Calculated properties

1. alpha-quartz GeO$_{2}$, Au substitutional on Ge: DD-RSH-CAM closest gold–oxygen distance, charge state 0 1.92 Å, magnitude of the Au displacement from its lattice site for defect charge 0 0.20 Å, closest gold–oxygen distance, charge state -1 1.96 Å, magnitude of the Au displacement from its lattice site for defect charge -1 0.12 Å, closest gold–oxygen distance, charge state -2 1.96 Å, magnitude of the Au displacement from its lattice site for defect charge -2 0.95 Å
2. a free-standing (001) film of 6 cation layers cut from antipolar orthorhombic (Pbca) HfO2, indexed on a 10.0 × 5.2 × 5.0 Å cell, at +1.5% biaxial strain, bare: r2SCAN on r2SCAN+rVV10 geometries (remark: not checked against measurements; it may have no barrier to the lower form; only metastable) surface energy per unit area (mean of both faces, relative to the equally strained crystal) 1.9 J/m², relative energy (unstrained monoclinic P21/c bulk taken as zero) 603.3 meV per cation, magnitude of the vacuum potential step across the slab 0.00 eV
3. gaseous As(tBu), name: (tert-butyl)arsenic: binary-encounter-Bethe (BEB) theory on Hartree-Fock orbitals with an ωB97M-V threshold (remark: this method missed its lab check) peak total electron-impact ionisation cross-section 14.9 Å²
4. the gas-phase ligand exchange SiH2I2 + BCl3 → SiHClI2 + BHCl2: transition-state theory with Eckart tunneling on r2SCAN-D4//ωB97X-D3(BJ) (remark: not checked against measurements) log10 rate constant (cm3 molecule-1 s-1, 100 °C, high-P limit) -26.9, log10 rate constant (cm3 molecule-1 s-1, 200 °C, high-P limit) -24.4, log10 rate constant (cm3 molecule-1 s-1, 300 °C, high-P limit) -22.8, log10 rate constant (cm3 molecule-1 s-1, 400 °C, high-P limit) -21.6